Computed values

Q: What does PBEsol give for a (010)-oriented film of RuTe2 (ruthenium ditelluride) (t ≈ 13 Å, outermost Te atoms replaced with Se)?
A: The electron affinity is 4.67 eV.

Task: estimate the r²SCAN result for a 2D sheet of GaSBr in Pmmn (2-layer-thick film).
Answer: electron affinity 4.97 eV

Q: What does HSE06@PBE give for a sheet of InGaSeTe in R3m (2 layers) (remark: doubtful)?
A: The electron affinity is 4.29 eV.

Q: What does LDA give for a 2D sheet of SnZnS2 in R3m (1L) (remark: doubtful)?
A: The electron affinity is 4.61 eV.

Q: What does PBEsol give for the (110) surface of hafnon (hafnium silicate) (7.0-Å-thick slab)?
A: The electron affinity is 3.60 eV.

Q: What does PBE give for the (11-20) surface of NaNbO2 in P63/mmc (7.4 Å film)?
A: The electron affinity is 2.55 eV.

Task: estimate the r²SCAN result for the (010) surface of SnSi2N4 in P21/m (7.6 Å film).
Answer: electron affinity 5.45 eV

Task: estimate the PBEsol result for the (11-20) surface of InAlPAs in P3m1 (6.1 Å film).
Answer: electron affinity 4.56 eV

Task: estimate the PBEsol+D3(BJ) result for a sheet of BiSbSe2Te in R3m (1 layer).
Answer: electron affinity 4.59 eV

Task: estimate the PBE result for the (110) surface of zinc-blende aluminum arsenide in F-43m (10.1-Å-thick slab).
Answer: electron affinity 4.51 eV
Experimentally, AlAs (F-43m) has an electron affinity of 3.5 eV (approximate value).

Task: estimate the PBE+D3 result for the (11-20) surface of In2AlSb2As in P3m1 (8.9-Å-thick slab).
Answer: electron affinity 3.89 eV

Task: estimate the LDA result for the (11-20) surface of MgBe2As2 in P-3m1 (15.1-Å-thick slab).
Answer: electron affinity 4.07 eV

Q: What does rev-vdW-DF2 give for a 2D sheet of Hf2ZrSSe5 in Cm (2-layer-thick film)?
A: The electron affinity is 5.27 eV.

Q: What does PBEsol give for the (11-20) surface of Cs2PtC2 in P-3m1 (11.2-Å-thick slab)?
A: The electron affinity is 1.10 eV.

Q: What does PBEsol give for the (100) surface of Cd2ZnS2Se in Imm2 (6.1-Å-thick slab)?
A: The electron affinity is 4.02 eV.

Task: estimate the r²SCAN result for a (110) film of InP (about 8 Å thick, with Sb for the outermost P).
Answer: electron affinity 3.64 eV